{"formula": "transition state of the gas-phase ligand exchange MoHCp(CO)3 + AlH3 → MoH2(CO)3 + AlH2Cp", "case": "singlet path, step 1 of 2", "xc": "ωB97X-D3(BJ)", "Al-C bond distance (bond that forms during the reaction) [angstrom]": 2.36, "Al-C MBO (bond formed on reaction)": 0.41}
{"formula": "reactant complex of the gas-phase ligand exchange WH2Cp2 + Al(CH3)3 → WH2(CH3)Cp + Al(CH3)2Cp", "case": "singlet", "xc": "ωB97X-D3(BJ)", "Al-C bond distance (bond that forms during the reaction) [angstrom]": 2.96, "Al-C MBO (bond formed on reaction)": 0.00}
{"formula": "reactant complex of the gas-phase ligand exchange Ir(C2H4)2Cp + AlCl3 → Ir(C2H4)2Cl + AlCpCl2", "case": "singlet", "xc": "ωB97X-D3(BJ)", "Al-C bond distance (bond that forms during the reaction) [angstrom]": 2.94, "Al-C MBO (bond formed on reaction)": 0.07}
{"formula": "transition state for gas-phase ligand exchange between B(CH3)3 and AlCl3 to give BCl(CH3)2 and Al(CH3)Cl2", "case": "singlet path", "xc": "ωB97X-D3(BJ)", "r_Al–C (forming bond) [angstrom]": 1.97, "Al–C Mayer bond order (forming bond)": 0.93}